Simulation summary

At the HSE06 on r²SCAN geometries level, an In atom (neighbours O at 2.09, 2.10, 2.12, 2.17 and 2.50 Å; nearest metal In at 3.18 Å; 2.4 Å from the defect) at an O vacancy (charge +2; the missing O was bonded to 3 In and 1 Zn; nearest metals In at 2.1 Å, Zn at 2.2 Å, In at 2.4 Å, In at 2.9 Å and Ga at 3.0 Å) in non-crystalline InGaZnO4 (remark: such values missed their lab check, which had only other elements; a learned potential made the glass) shows a ¹¹⁵In NQCC (C_Q) of 413 MHz and an EFG asymmetry parameter η of 0.68.
According to r²SCAN on HSE06 geometries, a vacancy of C next to a vacancy of Si in 4H-SiC (space group P63mc) (4H polytype, charge +1, spin 3/2, on the hexagonal site of C and the hexagonal site of Si, about C3v symmetry, nucleus: Si with 3 C at 1.86 to 1.87 Å, 3.27 Å from the atom with the most spin, mean of 3 alike) (remark: a state with opposed spins is lower; not HSE06's ground state; the isotropic part lacks core polarization) has a Si-29 contact hyperfine constant of -2.03 MHz and a silicon-29 dipolar hyperfine coupling constant (A∥ − A_iso)/2 of -0.44 MHz.
According to HSE06 on r²SCAN+rVV10 geometries, m-phase ZrO2 (P21/c) containing scandium at 6.25% and tantalum at 6.25% of all cations (fully relaxed, single Zr28Sc2Ta2O64 SQS) (remark: not checked against measurements) has a calculated band gap E_g (counting any defect levels) of 5.1 eV.
According to rev-vdW-DF2//r²SCAN+rVV10, the reaction H2O(g) → OH* + H* (dissociative adsorption; OH goes to the In atom and H to the N atom) at two bonded surface atoms (bare In and bare N) on clean InN(10-10) (1.61 nm² cell) (remark: not checked against measurements) has a ΔE_ads before reaction (negative if bound) of -0.72 eV and a reaction energy relative to the separated reactants of -2.03 eV.
At the one-shot HSE06 on r²SCAN+rVV10 orbitals and geometries level, a free-standing (011) film of 8 cation layers cut from polar orthorhombic (Pca21) HfO2 (polar axis c, with 3 HCl taken up on each face per 37 Å² cell) (remark: this method missed its lab check; it may have no barrier to the lower form; sensitive to the arrangement of H; only metastable; the k-mesh can miss a band edge) shows an E_vac − E_VBM(bulk) at the positive polar surface of 8.66 eV and an IP (bulk VBM, P⁻ surface) of 9.24 eV.
At the r²SCAN+rVV10 level, a loss peak (mostly the scissor of NH2 bonded to Si) in the infrared difference spectrum (after less before, reacting groups only, field normal to the surface, 20 cm-1 line width) of the step N-H* + SiMe2(NMe2)2 → N-SiMe2(NMe2)* + HNMe2 on (0001) surface of β-Si3N4 bearing 6.0 NH2 and 6.0 NH per square nanometer (lateral cell size 1.5 nm²) (remark: such values missed their lab check in r2SCAN+rVV10; the product may have lower forms) shows a harmonic vibrational wavenumber ν̃ of 1530 cm-1.
At the r²SCAN level, the (001) surface of HfSi2 (space group Cmcm) (C49 structure, axes c < a < b, 18.2 Å slab, relaxed in the 1×1 cell, cut between atomic planes 1.82 Å apart, with Hf and Si outermost on both sides, for the Hf atom 1.88 Å below the outermost atom) shows an outward relaxation relative to the bulk-terminated position of 0.08 angstrom, a magnitude of the lateral shift from the unrelaxed bulk position of 0.06 angstrom, a q_Bader of 1.48 e and a minimum Hf-Si distance of 2.714 angstrom.
According to r²SCAN+rVV10, SiH3(NMe2) adsorbed on AlN(0001), with NH2 on three in four of the top Al atoms and NH3 on the rest (coverage 1.00 per nm², intact) (remark: the slab has an unscreened polarization field) has a shortest nonbonded N···H distance between adsorbate N and surface H of 2.48 angstrom and a largest change in Si-N bond length on adsorption of 0.017 angstrom.
At the r²SCAN level, Ti on Hf's site in HfZrO4 (space group Cmmm) shows a net atomic charge of Ti from Bader analysis, defect charge state 0 of 2.40 e, a net atomic charge of Ti from Bader analysis, defect charge state -1 of 2.07 e and a net atomic charge of Ti from Bader analysis, defect charge state -2 of 1.77 e.
According to r²SCAN + Boltzmann transport with electron-phonon scattering, Al5Ni2Zr (space group I4/mmm, No. 139) (remark: this method missed its lab check) has a ρ_ph along the a axis at 295 K of 10.9 μΩ-cm, a phonon-limited electrical resistivity along c at 295 K of 25.1 μΩ-cm, a 295 K lattice-scattering resistivity ρ_ph (harmonic mean over the three principal axes) of 13.5 μΩ-cm and a carrier mean free path of the electrons at 295 K, as the ρλ product over the electron-phonon resistivity of 12.6 nm.
According to r²SCAN+rVV10, a capacitor at V = 0 (film: wurtzite ZnO (0001), both electrodes: CoSi2 (111) with Si termination) (8-cation-plane slab, CoSi2 of the fluorite type strained in plane to fit the ferroelectric, abrupt interfaces, no domain walls) (remark: not checked against measurements; an electrode reconstructed; carriers spilled into the film in r2SCAN+rVV10, so barriers and fields reflect a pinned band edge, not the interface) has a normal component of the zero-field polarization for the geometry of the film's central layers, measured from the centrosymmetric layered hexagonal structure of 87.7 μC/cm2 and an electric displacement field (D) at the film midplane of 89.9 μC/cm2.
At the transition-state theory on rev-vdW-DF2//r²SCAN+rVV10 level, the reaction Hf(NMe2)4 → Hf(NMe2)3* + NMe2* (Hf(NMe2)4 = tetrakis(dimethylamido)hafnium) at a full inhibitor layer of ethanol (bound by EtOH → C2H5O* + ½ H2; 5.7 per nm²) on clean Ru(0001) surface (A = 1.57 nm², P = 10 Pa) (remark: not checked against measurements; from a constrained structure, not a true saddle; the final products' energy is unknown; the inhibitors move aside, over an unknown barrier; with estimated vibrations) shows a log10 of the net turnover frequency in s⁻¹ at 150 °C, neglecting competing reactions of -34.4, a log10 of the net turnover frequency in s⁻¹ at 250 °C, neglecting competing reactions of -29.1 and a log10 of the net turnover frequency in s⁻¹ at 350 °C, neglecting competing reactions of -25.5.
According to transition-state theory on rev-vdW-DF2//r²SCAN+rVV10, the reaction Hf(NEtMe)4 → HfC12H32N4(H)* (in which the surface's O-H bond parts, with what it took from the surface in brackets; Hf(NEtMe)4 = tetrakis(ethylmethylamido)hafnium) on amorphous Al2O3 surface bearing 7.2 OH groups per nm² (A = 2.22 nm², P = 10 Pa) (remark: this method missed its lab check on sticking probabilities; includes a surface proton's move; no saddle was found; one patch of a glass that a learned potential made; the product can fall back, so it assumes a further step that takes 1 s; the slab has a lower form) has a log10 of the net turnover frequency in s⁻¹ at 150 °C, neglecting competing reactions of 4.1, a log10 of the net turnover frequency in s⁻¹ at 250 °C, neglecting competing reactions of 1.6, a log10 of the net turnover frequency in s⁻¹ at 350 °C, neglecting competing reactions of -1.5 and a log10 of the net turnover frequency in s⁻¹ at 450 °C, neglecting competing reactions of -3.8.
At the HSE06-D3(BJ)//r²SCAN+rVV10 level, the reaction ZrCl* + 3 F* → Zr vacancy + ZrF3Cl(g) at a top Zr atom (originally bonded to already come out onto the surface, 6.4 Å from its site, and has 6 F) on fluorinated monoclinic ZrO2(-111) surface at a F coverage of 18.0 nm⁻² (reconstructed surface, 1.33 nm² cell) (remark: not checked against measurements; the surface has many rebuilt forms, and lower ones may exist; the surface is metastable, as it has a lower form) shows an etch product desorption energy of 2.46 eV.
At the TASK level, an O vacancy with added H near the interface of amorphous HfO2 on amorphous In2O3 (0.6 Å into the amorphous In2O3 from interface 1) (remark: one site in one model; the glass itself may hold the carrier; the passivant doesn't stay bonded at the defect; includes a wider rearrangement of the stack; the same calculation in HSE06 missed its lab check) shows a (+3/+1) charge transition level above the VBM of amorphous In2O3 of 1.71 eV.
According to B3LYP-D4/C-PCM with no outer waters, [MoO(HO2)(O2)2(H2O)]- in aqueous media (roughly pentagonal bipyramidal, singlet, ligand bound by 5 O, protonated at O; ligand, in any protonation state: peroxide) has a distance from the molybdenum center to the ligand's closest coordinating oxygen of 1.946 angstrom, a longest bond length from Mo to the ligand's O of 1.999 Å, a bond distance between molybdenum and the oxo oxygen of 1.687 angstrom and a Mo–OH2 bond length of 2.554 angstrom.
At the HSE06-D3(BJ)//r²SCAN+rVV10 with a ωB97M-V cluster correction level, the etch step (*Si)Si(OH)3 + HCl(g) → *SiH + SiCl(OH)3(g) (HCl breaking the last Si-Si back bond) on Si(111), with one H on each top Si atom (1.15 nm² cell) (remark: r2SCAN+rVV10 missed its lab check on barriers) shows an activation energy from the adsorbed state of 1.51 eV, a transition-state energy relative to the separated reactants of 1.16 eV and a reverse barrier from the adsorbed products of 2.23 eV.
At the B2GP-PLYP-D3(BJ)//ωB97X-D3(BJ) level, the O-loss channel forming RuOBr2⁻ in DEA to gaseous RuO2Br2 (remark: not checked against measurements) shows a thermodynamic energy threshold E_thr at 0 K of 1.51 eV.
At the HSE06 on r²SCAN geometries level, an O atom (bonded to 1 Ga and 2 Zn; 3.72 Å from the defect) at interstitial H (charge -1; as H on metal; nearest metals Zn at 1.7 Å, Zn at 1.8 Å, Zn at 2.6 Å, Zn at 3.3 Å and Zn at 3.3 Å) in amorphous oxide of Ga and Zn in the atomic ratio 1:5 (remark: such values missed their lab check; a learned potential made the glass; usually not the lowest form at this charge) shows a ¹⁷O quadrupolar coupling constant C_Q of 4.15 MHz.
According to transition-state theory on rev-vdW-DF2//r²SCAN+rVV10, the reaction MoCl5 → MoCl4* + Cl* at a full inhibitor layer of benzenethiol (bound by PhSH → C6H5* + S* + ½ H2; 2.0 per nm²), less one molecule per cell, on clean W(110) surface (A = 1.48 nm², P = 10 Pa) (remark: not checked against measurements; from a constrained structure, not a true saddle; with estimated vibrations) has a log10(k_rev/s⁻¹) at 400 °C of 8.1 and a base-10 logarithm of the reactive sticking coefficient, 400 °C of 0.0.
According to CCSD(T)//ωB97X-D3(BJ), the gas-phase dissociative ionization e⁻ + BF2(NH3) → BF(NH3)⁺ + F + 2 e⁻ (remark: not checked against measurements) has a thermodynamic energy threshold E_thr at 0 K of 12.68 eV.
At the HSE level, lanthanum-doped wurtzite Al0.67Sc0.33N (16.7% of cation sites) (fully relaxed, single Al24Sc16La8N48 SQS) shows a c-axis longitudinal acoustic velocity with piezoelectric stiffening of 7.41 km/s.
According to dielectric-dependent range-separated hybrid r²SCAN, Zn substituting for Sn in free-standing monolayer 1T-SnSe2 (remark: one charge is never the lowest in HSE06 (negative U); such values missed their lab check) has an E(0/-1) - E_VBM of 1.88 eV, an E_CBM - E(0/-1) of 0.49 eV, a CTL (0/-1) w.r.t. vacuum of -5.17 eV, an E(-1/-2) - E_VBM of 1.82 eV, an E_CBM - E(-1/-2) of 0.54 eV and a CTL (-1/-2) w.r.t. vacuum of -5.23 eV.
At the HSE06 on r²SCAN geometries level, an O atom (bonded to 2 Ga and 2 Zn; 3.30 Å from the defect) at interstitial H (charge -1; as H on metal; nearest metals Zn at 1.6 Å, Zn at 1.7 Å, Zn at 2.9 Å, Ga at 3.0 Å and Zn at 3.2 Å) in amorphous oxide of Ga and Zn in the atomic ratio 1:2 (remark: such values missed their lab check; a learned potential made the glass; usually not the lowest form at this charge) shows a ¹⁷O quadrupolar coupling constant C_Q of 4.84 MHz.